Computed values

| formula | symmetry | system | theory | remark | result |
|---|---|---|---|---|---|
| α-Al2O3 | - | strontium-on-aluminum substitution (Sr_Al), charge -1, Sr relaxed off the site, no free-carrier scattering, 1e20 defects/cm³ | PBEsol (partly with r2SCAN force constants) + T-matrix and Boltzmann transport | the same calculation in r2SCAN missed its lab check on dopants that give free carriers; the defect's scattering is probably a little low | average rate of phonon scattering by defects at 2 THz from bond-stiffness changes alone 0.69 ns⁻¹; average rate of phonon scattering by defects at 3 THz from bond-stiffness changes alone 3.7 ns⁻¹; average rate of phonon scattering by defects at 4 THz from bond-stiffness changes alone 15 ns⁻¹; average rate of phonon scattering by defects at 6 THz from bond-stiffness changes alone 150 ns⁻¹; average rate of phonon scattering by defects at 8 THz from bond-stiffness changes alone 150 ns⁻¹; average rate of phonon scattering by defects at 12 THz from bond-stiffness changes alone 210 ns⁻¹ |
| zinc-blende AlAs | - | molybdenum-on-aluminum substitution (Mo_Al), charge +1, 2 unpaired electrons, no free-carrier scattering, 1e20 defects/cm³ | HSE06 (partly with r2SCAN force constants) + T-matrix and Boltzmann transport | the same calculation in r2SCAN missed its lab check on dopants that give free carriers; the defect's scattering is probably a little low; leaves out scattering by the defect's spin or reorientation | average rate of phonon scattering by defects at 0.5 THz from bond-stiffness changes alone 0.010 ns⁻¹; average rate of phonon scattering by defects at 1 THz from bond-stiffness changes alone 0.18 ns⁻¹; average rate of phonon scattering by defects at 1.5 THz from bond-stiffness changes alone 1.1 ns⁻¹; average rate of phonon scattering by defects at 2 THz from bond-stiffness changes alone 4.0 ns⁻¹; average rate of phonon scattering by defects at 3 THz from bond-stiffness changes alone 35 ns⁻¹; average rate of phonon scattering by defects at 4 THz from bond-stiffness changes alone 34 ns⁻¹ |
| β-Ga2O3 | C2/m, No. 12 | sulfur-on-oxygen substitution (S_O), threefold (two octahedral Ga neighbors) O site, neutral, 1e20 defects/cm³ | PBEsol (partly with r2SCAN force constants) + T-matrix and Boltzmann transport | the same calculation in r2SCAN missed its lab check; the longest shear waves are probably too slow | average rate of phonon scattering by defects at 1 THz from bond-stiffness changes alone 0.074 ns⁻¹ |
| MgO | Fm-3m | Ba on Mg's site, neutral, 1e20 defects/cm³ | PBEsol (partly with r2SCAN force constants) + T-matrix and Boltzmann transport | the same calculation in r2SCAN missed its lab check | average rate of phonon scattering by defects at 2 THz from bond-stiffness changes alone 0.72 ns⁻¹; average rate of phonon scattering by defects at 3 THz from bond-stiffness changes alone 4.5 ns⁻¹; average rate of phonon scattering by defects at 4 THz from bond-stiffness changes alone 24 ns⁻¹; average rate of phonon scattering by defects at 6 THz from bond-stiffness changes alone 190 ns⁻¹; average rate of phonon scattering by defects at 8 THz from bond-stiffness changes alone 180 ns⁻¹; average rate of phonon scattering by defects at 12 THz from bond-stiffness changes alone 250 ns⁻¹ |
| diamond cubic Si | Fd-3m, No. 227 | substitutional iridium impurity (Ir_Si), neutral, 1 unpaired electron, 1e20 defects/cm³ | r2SCAN + T-matrix and Boltzmann transport | this method missed its lab check; leaves out scattering by the defect's spin or reorientation; rough, as its electronic state depends on the k-points | average rate of phonon scattering by defects at 1 THz from bond-stiffness changes alone 0.99 ns⁻¹; average rate of phonon scattering by defects at 1.5 THz from bond-stiffness changes alone 7.4 ns⁻¹; average rate of phonon scattering by defects at 2 THz from bond-stiffness changes alone 51 ns⁻¹; average rate of phonon scattering by defects at 3 THz from bond-stiffness changes alone 210 ns⁻¹; average rate of phonon scattering by defects at 4 THz from bond-stiffness changes alone 87 ns⁻¹; average rate of phonon scattering by defects at 6 THz from bond-stiffness changes alone 82 ns⁻¹ |
| rutile GeO2 | - | phosphorus-on-germanium substitution (P_Ge), charge +1, no free-carrier scattering, 1e20 defects/cm³ | r2SCAN + T-matrix and Boltzmann transport | this method missed its lab check on dopants that give free carriers; the defect's scattering is probably a little low | average rate of phonon scattering by defects at 1.5 THz from bond-stiffness changes alone 0.12 ns⁻¹; average rate of phonon scattering by defects at 2 THz from bond-stiffness changes alone 0.38 ns⁻¹; average rate of phonon scattering by defects at 3 THz from bond-stiffness changes alone 2.4 ns⁻¹; average rate of phonon scattering by defects at 4 THz from bond-stiffness changes alone 12 ns⁻¹; average rate of phonon scattering by defects at 6 THz from bond-stiffness changes alone 58 ns⁻¹; average rate of phonon scattering by defects at 8 THz from bond-stiffness changes alone 63 ns⁻¹ |
| zinc-blende GaAs | - | oxygen-on-arsenic substitution (O_As), charge -1, O relaxed off the site, no free-carrier scattering, 1e20 defects/cm³ | r2SCAN + T-matrix and Boltzmann transport | this method missed its lab check on dopants that give free carriers; the defect's scattering is probably a little low; rough, as a distortion around the defect is nearly unstable | average rate of phonon scattering by defects at 0.5 THz from bond-stiffness changes alone 1.1 ns⁻¹; average rate of phonon scattering by defects at 1 THz from bond-stiffness changes alone 140 ns⁻¹; average rate of phonon scattering by defects at 1.5 THz from bond-stiffness changes alone 43 ns⁻¹; average rate of phonon scattering by defects at 2 THz from bond-stiffness changes alone 65 ns⁻¹; average rate of phonon scattering by defects at 3 THz from bond-stiffness changes alone 100 ns⁻¹; average rate of phonon scattering by defects at 4 THz from bond-stiffness changes alone 77 ns⁻¹ |
| beta-Si3N4 | - | oxygen in an interstitial position (O_i), charge -2, no free-carrier scattering, 1e20 defects/cm³ | PBEsol (partly with r2SCAN force constants) + T-matrix and Boltzmann transport | the same calculation in r2SCAN missed its lab check on dopants that give free carriers; the defect's scattering is probably a little low; this method makes the pure crystal's conductivity far too high | average rate of phonon scattering by defects at 2 THz from bond-stiffness changes alone 0.52 ns⁻¹; average rate of phonon scattering by defects at 3 THz from bond-stiffness changes alone 6.0 ns⁻¹; average rate of phonon scattering by defects at 4 THz from bond-stiffness changes alone 7.4 ns⁻¹; average rate of phonon scattering by defects at 6 THz from bond-stiffness changes alone 68 ns⁻¹; average rate of phonon scattering by defects at 8 THz from bond-stiffness changes alone 120 ns⁻¹; average rate of phonon scattering by defects at 12 THz from bond-stiffness changes alone 120 ns⁻¹ |
| wurtzite AlN | P6_3mc, No. 186 | arsenic in an interstitial position (As_i), charge -1, no free-carrier scattering, 1e20 defects/cm³ | PBEsol (partly with r2SCAN force constants) + T-matrix and Boltzmann transport | the same calculation in r2SCAN missed its lab check on dopants that give free carriers; the defect's scattering is probably a little low; rough, as an atom is too loosely held to be harmonic | average rate of phonon scattering by defects at 2 THz from bond-stiffness changes alone 88 ns⁻¹; average rate of phonon scattering by defects at 3 THz from bond-stiffness changes alone 100 ns⁻¹; average rate of phonon scattering by defects at 4 THz from bond-stiffness changes alone 75 ns⁻¹; average rate of phonon scattering by defects at 6 THz from bond-stiffness changes alone 190 ns⁻¹; average rate of phonon scattering by defects at 8 THz from bond-stiffness changes alone 200 ns⁻¹; average rate of phonon scattering by defects at 12 THz from bond-stiffness changes alone 190 ns⁻¹ |
| monoclinic HfO2 | P2_1/c, No. 14 | tin-on-hafnium substitution (Sn_Hf), charge -2, no free-carrier scattering, 1e20 defects/cm³ | r2SCAN + T-matrix and Boltzmann transport | this method missed its lab check on dopants that give free carriers; the defect's scattering is probably a little low; the host's anharmonic force constants fit less well than usual | average rate of phonon scattering by defects at 1.5 THz from bond-stiffness changes alone 6.6 ns⁻¹; average rate of phonon scattering by defects at 2 THz from bond-stiffness changes alone 30 ns⁻¹; average rate of phonon scattering by defects at 3 THz from bond-stiffness changes alone 83 ns⁻¹; average rate of phonon scattering by defects at 4 THz from bond-stiffness changes alone 73 ns⁻¹; average rate of phonon scattering by defects at 6 THz from bond-stiffness changes alone 95 ns⁻¹; average rate of phonon scattering by defects at 8 THz from bond-stiffness changes alone 130 ns⁻¹ |
| cubic BAs | F-43m, No. 216 | silicon in an interstitial position (Si_i), charge +2, no free-carrier scattering, 1e20 defects/cm³ | HSE06 (partly with r2SCAN force constants) + T-matrix and Boltzmann transport | the same calculation in r2SCAN missed its lab check on dopants that give free carriers; from a small supercell, whose images affect the defect strongly | average rate of phonon scattering by defects at 1.5 THz from bond-stiffness changes alone 0.20 ns⁻¹; average rate of phonon scattering by defects at 2 THz from bond-stiffness changes alone 0.68 ns⁻¹; average rate of phonon scattering by defects at 3 THz from bond-stiffness changes alone 4.9 ns⁻¹; average rate of phonon scattering by defects at 4 THz from bond-stiffness changes alone 38 ns⁻¹; average rate of phonon scattering by defects at 6 THz from bond-stiffness changes alone 120 ns⁻¹; average rate of phonon scattering by defects at 8 THz from bond-stiffness changes alone 100 ns⁻¹ |
| 4H-SiC | P63mc | Be on C's site, 4H polytype, quasi-cubic (k) C site, charge +4, Be relaxed off the site, like an interstitial beside a vacancy, no free-carrier scattering, 1e20 defects/cm³ | r2SCAN + T-matrix and Boltzmann transport | this method missed its lab check on dopants that give free carriers; the defect's scattering is probably a little low | average rate of phonon scattering by defects at 2 THz from bond-stiffness changes alone 0.28 ns⁻¹; average rate of phonon scattering by defects at 3 THz from bond-stiffness changes alone 2.0 ns⁻¹; average rate of phonon scattering by defects at 4 THz from bond-stiffness changes alone 19 ns⁻¹; average rate of phonon scattering by defects at 6 THz from bond-stiffness changes alone 200 ns⁻¹; average rate of phonon scattering by defects at 8 THz from bond-stiffness changes alone 130 ns⁻¹; average rate of phonon scattering by defects at 12 THz from bond-stiffness changes alone 180 ns⁻¹ |
| cubic BN | - | iron-on-boron substitution (Fe_B), charge +1, no free-carrier scattering, 1e20 defects/cm³ | PBEsol (partly with r2SCAN force constants) + T-matrix and Boltzmann transport | the same calculation in r2SCAN missed its lab check on dopants that give free carriers; the defect's scattering is probably a little low; from a small supercell, whose images affect the defect strongly | average rate of phonon scattering by defects at 3 THz from bond-stiffness changes alone 0.084 ns⁻¹; average rate of phonon scattering by defects at 4 THz from bond-stiffness changes alone 0.28 ns⁻¹; average rate of phonon scattering by defects at 6 THz from bond-stiffness changes alone 1.7 ns⁻¹; average rate of phonon scattering by defects at 8 THz from bond-stiffness changes alone 7.2 ns⁻¹; average rate of phonon scattering by defects at 12 THz from bond-stiffness changes alone 110 ns⁻¹; average rate of phonon scattering by defects at 16 THz from bond-stiffness changes alone 100 ns⁻¹ |
| wurtzite ZnO | P63mc | P on O's site, charge -1, no free-carrier scattering, 1e20 defects/cm³ | PBEsol (partly with r2SCAN force constants) + T-matrix and Boltzmann transport | the same calculation in r2SCAN missed its lab check on dopants that give free carriers; the defect's scattering is probably a little low; the change in the bonds probably reaches beyond the atoms calculated | average rate of phonon scattering by defects at 1.5 THz from bond-stiffness changes alone 4.7 ns⁻¹; average rate of phonon scattering by defects at 2 THz from bond-stiffness changes alone 27 ns⁻¹; average rate of phonon scattering by defects at 3 THz from bond-stiffness changes alone 48 ns⁻¹; average rate of phonon scattering by defects at 4 THz from bond-stiffness changes alone 49 ns⁻¹ |
| cubic GaSb | - | silicon-on-gallium substitution (Si_Ga), charge +1, no free-carrier scattering, 1e20 defects/cm³ | r2SCAN + T-matrix and Boltzmann transport | this method missed its lab check on dopants that give free carriers; the defect's scattering is probably a little low | average rate of phonon scattering by defects at 0.5 THz from bond-stiffness changes alone 0.0034 ns⁻¹; average rate of phonon scattering by defects at 1 THz from bond-stiffness changes alone 0.081 ns⁻¹; average rate of phonon scattering by defects at 1.5 THz from bond-stiffness changes alone 3.2 ns⁻¹; average rate of phonon scattering by defects at 2 THz from bond-stiffness changes alone 14 ns⁻¹; average rate of phonon scattering by defects at 3 THz from bond-stiffness changes alone 0.84 ns⁻¹ |
| GaInZnO4 | R3m, No. 160 | calcium-on-zinc substitution (Ca_Zn), ordered model, neutral, 1e20 defects/cm³ | HSE06 (partly with r2SCAN force constants) + T-matrix and Boltzmann transport | the same calculation in r2SCAN missed its lab check; the real, disordered material conducts heat much less well | average rate of phonon scattering by defects at 0.5 THz from bond-stiffness changes alone 0.020 ns⁻¹; average rate of phonon scattering by defects at 1 THz from bond-stiffness changes alone 0.28 ns⁻¹; average rate of phonon scattering by defects at 1.5 THz from bond-stiffness changes alone 2.0 ns⁻¹; average rate of phonon scattering by defects at 2 THz from bond-stiffness changes alone 6.1 ns⁻¹; average rate of phonon scattering by defects at 3 THz from bond-stiffness changes alone 38 ns⁻¹; average rate of phonon scattering by defects at 4 THz from bond-stiffness changes alone 17 ns⁻¹ |
| c-In2O3 | - | tungsten-on-indium substitution (W_In), C2-symmetric In site, charge +3, no free-carrier scattering, 1e20 defects/cm³ | r2SCAN + T-matrix and Boltzmann transport | this method missed its lab check on dopants that give free carriers; the defect's scattering is probably a little low | average rate of phonon scattering by defects at 0.5 THz from bond-stiffness changes alone 0.069 ns⁻¹; average rate of phonon scattering by defects at 1 THz from bond-stiffness changes alone 1.0 ns⁻¹; average rate of phonon scattering by defects at 1.5 THz from bond-stiffness changes alone 5.0 ns⁻¹; average rate of phonon scattering by defects at 2 THz from bond-stiffness changes alone 18 ns⁻¹; average rate of phonon scattering by defects at 3 THz from bond-stiffness changes alone 110 ns⁻¹; average rate of phonon scattering by defects at 4 THz from bond-stiffness changes alone 110 ns⁻¹ |
| cubic diamond (C) | - | cobalt in an interstitial position (Co_i), charge -1, no free-carrier scattering, 1e20 defects/cm³ | HSE06 (partly with r2SCAN force constants) + T-matrix and Boltzmann transport | the same calculation in r2SCAN missed its lab check on dopants that give free carriers; from a small supercell, whose images affect the defect strongly | average rate of phonon scattering by defects at 4 THz from bond-stiffness changes alone 2.6 ns⁻¹; average rate of phonon scattering by defects at 6 THz from bond-stiffness changes alone 20 ns⁻¹; average rate of phonon scattering by defects at 8 THz from bond-stiffness changes alone 120 ns⁻¹; average rate of phonon scattering by defects at 12 THz from bond-stiffness changes alone 280 ns⁻¹; average rate of phonon scattering by defects at 16 THz from bond-stiffness changes alone 230 ns⁻¹; average rate of phonon scattering by defects at 24 THz from bond-stiffness changes alone 170 ns⁻¹ |
| zinc-blende InP | F-43m | C on P's site, charge -1, no free-carrier scattering, 1e20 defects/cm³ | HSE06 (partly with r2SCAN force constants) + T-matrix and Boltzmann transport | the same calculation in r2SCAN missed its lab check on dopants that give free carriers; the defect's scattering is probably a little low | average rate of phonon scattering by defects at 0.5 THz from bond-stiffness changes alone 0.0035 ns⁻¹; average rate of phonon scattering by defects at 1 THz from bond-stiffness changes alone 0.14 ns⁻¹; average rate of phonon scattering by defects at 1.5 THz from bond-stiffness changes alone 2.9 ns⁻¹; average rate of phonon scattering by defects at 2 THz from bond-stiffness changes alone 21 ns⁻¹; average rate of phonon scattering by defects at 3 THz from bond-stiffness changes alone 79 ns⁻¹ |
| wurtzite GaN | - | lithium-on-gallium substitution (Li_Ga), charge -2, no free-carrier scattering, 1e20 defects/cm³ | r2SCAN + T-matrix and Boltzmann transport | this method missed its lab check on dopants that give free carriers; the defect's scattering is probably a little low | average rate of phonon scattering by defects at 1 THz from bond-stiffness changes alone 0.056 ns⁻¹; average rate of phonon scattering by defects at 1.5 THz from bond-stiffness changes alone 0.29 ns⁻¹; average rate of phonon scattering by defects at 2 THz from bond-stiffness changes alone 0.98 ns⁻¹; average rate of phonon scattering by defects at 3 THz from bond-stiffness changes alone 8.7 ns⁻¹; average rate of phonon scattering by defects at 4 THz from bond-stiffness changes alone 93 ns⁻¹; average rate of phonon scattering by defects at 6 THz from bond-stiffness changes alone 67 ns⁻¹ |
| AlSb | F-43m, No. 216 | oxygen in an interstitial position (O_i), charge -2, no free-carrier scattering, 1e20 defects/cm³ | r2SCAN + T-matrix and Boltzmann transport | this method missed its lab check on dopants that give free carriers; the defect's scattering is probably a little low | average rate of phonon scattering by defects at 0.5 THz from bond-stiffness changes alone 0.20 ns⁻¹; average rate of phonon scattering by defects at 1 THz from bond-stiffness changes alone 3.8 ns⁻¹; average rate of phonon scattering by defects at 1.5 THz from bond-stiffness changes alone 35 ns⁻¹; average rate of phonon scattering by defects at 2 THz from bond-stiffness changes alone 92 ns⁻¹; average rate of phonon scattering by defects at 3 THz from bond-stiffness changes alone 120 ns⁻¹ |
| zinc-blende BP | F-43m | Sb on B's site, charge +1, 1 unpaired electron, no free-carrier scattering, 1e20 defects/cm³ | r2SCAN + T-matrix and Boltzmann transport | this method missed its lab check on dopants that give free carriers; leaves out scattering by the defect's spin or reorientation | average rate of phonon scattering by defects at 1.5 THz from bond-stiffness changes alone 0.14 ns⁻¹; average rate of phonon scattering by defects at 2 THz from bond-stiffness changes alone 0.49 ns⁻¹; average rate of phonon scattering by defects at 3 THz from bond-stiffness changes alone 3.4 ns⁻¹; average rate of phonon scattering by defects at 4 THz from bond-stiffness changes alone 32 ns⁻¹; average rate of phonon scattering by defects at 6 THz from bond-stiffness changes alone 92 ns⁻¹; average rate of phonon scattering by defects at 8 THz from bond-stiffness changes alone 120 ns⁻¹ |
| zinc-blende InAs | - | scandium-on-indium substitution (Sc_In), neutral, 1e20 defects/cm³ | r2SCAN + T-matrix and Boltzmann transport | this method missed its lab check; the host's gap nearly or wholly closes in this functional | average rate of phonon scattering by defects at 0.5 THz from bond-stiffness changes alone 0.12 ns⁻¹; average rate of phonon scattering by defects at 1 THz from bond-stiffness changes alone 4.1 ns⁻¹; average rate of phonon scattering by defects at 1.5 THz from bond-stiffness changes alone 28 ns⁻¹; average rate of phonon scattering by defects at 2 THz from bond-stiffness changes alone 19 ns⁻¹ |